formula	symmetry	functional	result
CrRuIr2	Pmm2	r²SCAN	magnitude of e²qQ/h at the Ru site 24.9 MHz; highest zero-field quadrupole resonance frequency of the Ru nuclei 7.08 MHz
MgTi$_{2}$Pt$_{2}$	No. 127	r²SCAN	magnitude of e²qQ/h at the Ti site 20.4 MHz; highest zero-field quadrupole resonance frequency of the Ti nuclei 3.93 MHz
YSc$_{2}$AlN	No. 123	r²SCAN	magnitude of e²qQ/h at the N site 0.240 MHz; highest zero-field quadrupole resonance frequency of the N nuclei 0.180 MHz
ZnGe$_{2}$F$_{6}$	No. 15	r²SCAN+rVV10	magnitude of e²qQ/h at the Ge site 100 MHz; highest zero-field quadrupole resonance frequency of the Ge nuclei 16.5 MHz
SrPd$_{2}$As$_{2}$	No. 123	r²SCAN	magnitude of e²qQ/h at the As site 124 MHz; highest zero-field quadrupole resonance frequency of the As nuclei 62.0 MHz
MgC$_{20}$N$_{2}$F$_{28}$	No. 2	r²SCAN+rVV10	magnitude of e²qQ/h at the N site 5.60 MHz; highest zero-field quadrupole resonance frequency of the N nuclei 5.42 MHz
K3Sc2InO6	C2/m	r²SCAN	magnitude of e²qQ/h at the In site 115 MHz; highest zero-field quadrupole resonance frequency of the In nuclei 19.2 MHz
Sr$_{2}$HIO$_{6}$	No. 1	r²SCAN	magnitude of e²qQ/h at the I site 181 MHz; highest zero-field quadrupole resonance frequency of the I nuclei 53.7 MHz
BaSr2Au4	Immm	r²SCAN	magnitude of e²qQ/h at the Sr site 8.54 MHz; highest zero-field quadrupole resonance frequency of the Sr nuclei 1.37 MHz
CoNi	Pmma	r²SCAN	magnitude of e²qQ/h at the Ni site 1.92 MHz; highest zero-field quadrupole resonance frequency of the Ni nuclei 0.983 MHz
Hf$_{3}$Pd$_{4}$Bi$_{2}$Sb$_{2}$	No. 121	r²SCAN	magnitude of e²qQ/h at the Sb site 99.1 MHz; highest zero-field quadrupole resonance frequency of the Sb nuclei 29.7 MHz
Sr$_{2}$CuZn$_{3}$Sn$_{4}$	No. 115	r²SCAN	magnitude of e²qQ/h at the Cu site 7.41 MHz; highest zero-field quadrupole resonance frequency of the Cu nuclei 3.71 MHz
SrMg$_{2}$RhZn	No. 123	r²SCAN	magnitude of e²qQ/h at the Mg site 16.2 MHz; highest zero-field quadrupole resonance frequency of the Mg nuclei 4.85 MHz; principal component of the electric field gradient at the rhodium site -6.16 ×10²¹ V/m²; EFG asymmetry (Rh) 0.00; principal component of the electric field gradient at the zinc site -11.5 ×10²¹ V/m²; EFG asymmetry (Zn) 0.00
BaCu$_{2}$AlS$_{4}$	No. 23	r²SCAN	magnitude of e²qQ/h at the Cu site 21.9 MHz; highest zero-field quadrupole resonance frequency of the Cu nuclei 11.9 MHz; principal component of the electric field gradient at the aluminum site -0.20 ×10²¹ V/m²; EFG asymmetry (Al) 0.65; magnitude of e²qQ/h at the Al site 0.701 MHz; highest zero-field quadrupole resonance frequency of the Al nuclei 0.196 MHz
CsVOCl$_{4}$	No. 5	r²SCAN+rVV10	magnitude of e²qQ/h at the V site 2.67 MHz; highest zero-field quadrupole resonance frequency of the V nuclei 0.544 MHz; principal component of the electric field gradient at the oxygen site -1.42 ×10²¹ V/m²; EFG asymmetry (O) 0.64; magnitude of e²qQ/h at the O site 0.876 MHz; highest zero-field quadrupole resonance frequency of the O nuclei 0.246 MHz
Ta$_{2}$Cr$_{3}$Si	No. 194	r²SCAN	magnitude of e²qQ/h at the Cr site 18.6 MHz; highest zero-field quadrupole resonance frequency of the Cr nuclei 10.1 MHz; principal component of the electric field gradient at the silicon site -3.78 ×10²¹ V/m²; EFG asymmetry (Si) 0.00
SrAg$_{5}$Zn$_{2}$	No. 71	r²SCAN	magnitude of e²qQ/h at the Zn site 7.58 MHz; highest zero-field quadrupole resonance frequency of the Zn nuclei 2.11 MHz
NaTmS$_{2}$	No. 166	r²SCAN	magnitude of e²qQ/h at the S site 0.084 MHz; highest zero-field quadrupole resonance frequency of the S nuclei 0.042 MHz
BaCa$_{2}$V$_{2}$O$_{8}$	No. 166	r²SCAN	magnitude of e²qQ/h at the Ca site 3.97 MHz; highest zero-field quadrupole resonance frequency of the Ca nuclei 0.851 MHz; principal component of the electric field gradient at the vanadium site -1.78 ×10²¹ V/m²; EFG asymmetry (V) 0.00; magnitude of e²qQ/h at the V site 2.23 MHz; highest zero-field quadrupole resonance frequency of the V nuclei 0.478 MHz
MnPtZn$_{2}$	No. 59	r²SCAN	magnitude of e²qQ/h at the Zn site 5.73 MHz; highest zero-field quadrupole resonance frequency of the Zn nuclei 1.52 MHz
C8H24Ge4MnN2S10	I-4	r²SCAN+rVV10	magnitude of e²qQ/h at the Ge site 26.0 MHz; highest zero-field quadrupole resonance frequency of the Ge nuclei 4.31 MHz
LiSr2Pd4As3	P-4m2	r²SCAN	magnitude of e²qQ/h at the Sr site 10.6 MHz; highest zero-field quadrupole resonance frequency of the Sr nuclei 1.76 MHz
GeH$_{3}$SBr$_{3}$	No. 7	r²SCAN+rVV10	magnitude of e²qQ/h at the S site 21.4 MHz; highest zero-field quadrupole resonance frequency of the S nuclei 10.8 MHz
Na2U2HfSe6	C2/m	r²SCAN+rVV10	magnitude of e²qQ/h at the Hf site 425 MHz; highest zero-field quadrupole resonance frequency of the Hf nuclei 88.0 MHz
BeSO$_{4}$·4H$_{2}$O	No. 120	r²SCAN+rVV10	magnitude of e²qQ/h at the S site 0.036 MHz; highest zero-field quadrupole resonance frequency of the S nuclei 0.018 MHz
LaNi$_{2}$Ge	No. 51	r²SCAN	magnitude of e²qQ/h at the Ge site 14.9 MHz; highest zero-field quadrupole resonance frequency of the Ge nuclei 2.48 MHz
LiCrF$_{4}$	No. 14	r²SCAN+U	magnitude of e²qQ/h at the Cr site 22.0 MHz; highest zero-field quadrupole resonance frequency of the Cr nuclei 11.0 MHz
CrTiVSe$_{4}$	No. 8	r²SCAN	magnitude of e²qQ/h at the Ti site 27.1 MHz; highest zero-field quadrupole resonance frequency of the Ti nuclei 5.67 MHz; principal component of the electric field gradient at the vanadium site 0.69 ×10²¹ V/m²; EFG asymmetry (V) 0.01; magnitude of e²qQ/h at the V site 0.870 MHz; highest zero-field quadrupole resonance frequency of the V nuclei 0.186 MHz
Ba$_{2}$Ca$_{2}$Sb$_{2}$O	No. 139	r²SCAN+rVV10	magnitude of e²qQ/h at the Ca site 3.44 MHz; highest zero-field quadrupole resonance frequency of the Ca nuclei 0.737 MHz; principal component of the electric field gradient at the antimony site 2.62 ×10²¹ V/m²; EFG asymmetry (Sb) 0.00; magnitude of e²qQ/h at the Sb site 34.4 MHz; highest zero-field quadrupole resonance frequency of the Sb nuclei 10.3 MHz
Ba$_{2}$LaMnTe$_{5}$	No. 36	r²SCAN+rVV10	magnitude of e²qQ/h at the Mn site 23.8 MHz; highest zero-field quadrupole resonance frequency of the Mn nuclei 6.96 MHz
K$_{2}$Yb$_{2}$BiAs	No. 99	r²SCAN+rVV10	magnitude of e²qQ/h at the As site 21.7 MHz; highest zero-field quadrupole resonance frequency of the As nuclei 10.8 MHz
C$_{12}$H$_{7}$CuF$_{5}$N	No. 2	r²SCAN+rVV10	magnitude of e²qQ/h at the Cu site 82.0 MHz; highest zero-field quadrupole resonance frequency of the Cu nuclei 41.1 MHz